compound & space group & method & calculated band-gap energy [eV] \\
\hline
monoclinic C5H8N6O & P2_1/c & r²SCAN+rVV10 & 3.95 \\
monoclinic CoC6O2N6H8 & C2/m & HSE06 & 4.18 \\
monoclinic C14H12F2N4O4 & Cc & HSE06 & 4.47 \\
CH7NO & Pbca & HSE06 & 6.90 \\
MnRh5Se8 & F-43m & HSE06 & 0.62 \\
PdC6N4H8Cl2 & P-1 & HSE06 & 3.72 \\
graftonite iron(II) orthophosphate & P2_1/c & HSE06 & 3.80 \\
monoclinic Zr2RhIrBi2 & Pm & HSE06 & 1.27 \\